Simulation summary

HSE06 gives Ag2CuSi (P4/mmm) (remark: doubtful: it includes the strain energy of another functional's geometry) an energy of formation of 0.26 eV per atom.
rMS-RPBEl gives Cd7Se3Te4 (R3m) (remark: doubtful: it includes the strain energy of another functional's geometry) an energy of formation of -0.48 eV per atom.
PET-OMat-S+D3(BJ) (machine-learned potential) predicts that CdSbS2Br (C2/m) has an energy of formation of -0.68 eV per atom.
OFR2 predicts that TaNb3PN3 (Cm) (remark: doubtful: it includes the strain energy of another functional's geometry) has an energy of formation of -1.11 eV per atom.
PBEsol gives Sr3Sc4O9 (R-3m) an energy of formation of -3.31 eV per atom.
HSE06 predicts that PdNiAgIn2 (P3m1) has an energy of formation of -0.29 eV per atom.
r2SCAN gives KRhS2 (P-3m1) an energy of formation of -0.96 eV per atom.
MACE-MPA-0 (machine-learned potential) predicts that RhAl5 (P-62m) has an energy of formation of -0.34 eV per atom.
AM05 gives Pt10CuNi (Imm2) (remark: doubtful: it includes the strain energy of another functional's geometry) an energy of formation of 0.03 eV per atom.
SG4 gives MgTiAgIn (P4mm) an energy of formation of -0.12 eV per atom.
r2SCAN gives BaMg2Zn2 (Cmmm) an energy of formation of -0.06 eV per atom.
r2SCAN predicts that NaLiAu2F8 (C2/m) has an energy of formation of -1.89 eV per atom.
RPA@r²SCAN predicts that TaNbW2 (Fm-3m) has an energy of formation of -0.07 eV per atom.
r2SCAN gives Ca2Zn2OSe2F2 (I4/mmm) an energy of formation of -2.34 eV per atom.
PET-MAD-S 1.6 (machine-learned potential) predicts that Ti4Si2CN (P-3m1) has an energy of formation of -1.11 eV per atom.
SOGGA11 predicts that Sc4InAl (P-6m2) has an energy of formation of -0.39 eV per atom.